Calculated properties

At the r2SCAN level, interstitial fluorine in amorphous gallium zinc oxide (Ga:Zn = 1:5) (fluoride site at q = -1, F–Zn bond lengths 1.95, 2.02 and 2.21 Å, EF at the CBM, referenced to ½F2) (remark: a learned potential made the glass; not checked against measurements; one site in one model) shows a defect formation energy E^f[X^q] for q = -1 of -3.80 eV. According to transition-state theory on r2SCAN+rVV10, the reaction [C5H13O2Si]* + Mo(cht)(CO)3 → [C5H13O2Si]Mo(cht)(CO)2* + CO (Mo(cht)(CO)3 = tricarbonyl(cycloheptatriene)molybdenum) at a full inhibitor layer of trimethoxy(propyl)silane (bound by Si(nPr)(OMe)3 + H* → SiC5H13O2* + CH4O; 2.8 per nm²) on amorphous SiO2 with 4.1 OH/nm² (surface cell area 1.45 nm², p = 10 Pa) (remark: not checked against measurements; an unconfirmed saddle; one patch of a glass that a learned potential made; the slab has a lower form; with estimated vibrations) has a log₁₀ of the net reaction rate per surface site (s⁻¹) at 150 °C, side reactions ignored of -16.9, a log₁₀ of the net reaction rate per surface site (s⁻¹) at 250 °C, side reactions ignored of -13.9 and a log₁₀ of the net reaction rate per surface site (s⁻¹) at 350 °C, side reactions ignored of -11.9. At the LAK with a full core hole on r2SCAN geometries level, the O atom (of those within 4 Å) whose 1s level changes most at an O vacancy (charge 0) in reduced-density amorphous InGaZnO4 (ρ = 5.24 g cm⁻³) (remark: such values missed their lab check; a learned potential made the glass; some sites include a lasting rearrangement of the glass) shows an O K-edge onset shift relative to the same atom without the defect, averaged over 17 sites of -0.21 eV, a change in onset energy of an atom's O K-edge absorption on introducing the defect, lowest of 17 sites of -0.74 eV, a chemical shift of the O K absorption edge onset relative to the same atom with no defect (top of the range over 17 sites) of 0.64 eV, an O K-edge onset shift std. dev. (1σ, 17 sites) of 0.35 eV, a shift in the O K-edge absorption threshold from that of the same atom with no defect, average of the 4 sites with bonds to 1 indium and 2 gallium atoms of -0.07 eV and a shift of the onset of the O K-edge absorption (relative to the same atom without the defect, mean over the 3 sites where it's bonded to 1 In, 1 Ga and 1 Zn) of -0.17 eV. At the detailed balance with unit sticking on optB88-vdW//rev-vdW-DF2 level, CH3CH2CHCH2 adsorbed on the Ru(0001) surface (remark: the same calculation in rev-vdW-DF2 missed its lab check on binding energies) shows a log10 of the thermal desorption rate constant k_des in s⁻¹ at 200 °C of 2.0, a log10 of the thermal desorption rate constant k_des in s⁻¹ at 300 °C of 4.8 and a log10 of the thermal desorption rate constant k_des in s⁻¹ at 400 °C of 6.7. At the scalar-relativistic PBE0 level, a single gas-phase pair of neutral Al and Cd atoms (lowest-energy state found, with respect to the isolated atoms) (remark: not checked against measurements) shows an interaction energy at a separation of 1.8 Å of 4.538 eV, an interaction energy at a separation of 2 Å of 1.926 eV, an interaction energy at a separation of 2.2 Å of 0.605 eV, an interaction energy at a separation of 2.4 Å of -0.026 eV and an interaction energy at a separation of 2.6 Å of -0.291 eV. According to r2SCAN on r2SCAN+rVV10 geometries, one CO molecule in porous organosilicate glass (SiCOH) with two methyl groups to three Si (modelled as Si27C18O45H54) (at one cell's bottleneck, centred 2.83 Å from the nearest atom of the undisturbed glass, closest contact C to H 2.77 Å) (remark: not checked against measurements; the glass is a bond-switching model; the top is approximate, as no saddle converged) has a permeation barrier (highest point on the lowest-barrier path through the glass, relative to the free gas) of -0.03 eV and an activation energy for diffusion, from the most stable site to the top of the easiest path through the glass of 0.09 eV. At the optB88-vdW//rev-vdW-DF2 level, the step in which adsorbed NH3 and adsorbed F react to give adsorbed NH2 and adsorbed HF on N/Ti-terminated TiN(100) (remark: the same calculation in rev-vdW-DF2 missed its lab check; freeing the products takes more than this barrier; a lower minimum lies just before the saddle; a reactant or product has no intact minimum) shows an E_act vs. separately adsorbed reactants of 1.83 eV. At the r2SCAN+rVV10//PBE0-D3(BJ) level, the gas-phase reaction MoF6 → MoF5 + F shows a heat of reaction, ΔH, at 298 K of 413.4 kJ/mol. At the CCSD(T)//PBE0-D3(BJ) level, the gas-phase reaction Si(NHtBu)(OMe)3 → Si(OMe)3 + NHtBu (remark: not checked against measurements) shows an enthalpy of bond dissociation at 298 K of 462.1 kJ/mol. At the r2SCAN level, NbSiAs (P4/nmm) (r2SCAN structure) shows a ρλ along the a axis at constant λ of 44.2 ×10⁻¹⁶ Ω m², a product of bulk resistivity and electron mean free path for current along c, with constant mean free path of 54.8 ×10⁻¹⁶ Ω m² and a ρλ product (constant mean free path, from the direction-averaged conductivity) of 47.2 ×10⁻¹⁶ Ω m². At the PBE0-D3(BJ)/SMD//B3LYP-D4 level, the aqueous-phase hydrolysis of the Si-C linkage by H3O⁺ in the Si(OH)2F-CH3 cluster representing a low-κ organosilicate dielectric (3 additional explicit waters, etchant concentration 1 mol/L, direct mechanism with no adduct formation, alternative to the lowest-energy path located) (remark: this method missed its lab check; probably too high, as the hydronium must stay beside the bond) shows a ΔG‡ at 25 °C (maximum rise in G from the reactants or any prior minimum) of 191.1 kJ/mol. According to optB88-vdW//rev-vdW-DF2, the reaction Co(Me-amd)* → Co* + Me-amd* on Si-terminated CoSi2(111) (Me-amd: N,N'-dimethylacetamidinate) (remark: the same calculation in rev-vdW-DF2 missed its lab check; no saddle was found on the path) has an E_max(proposed path) − E(adsorbed reactant) of 1.00 eV.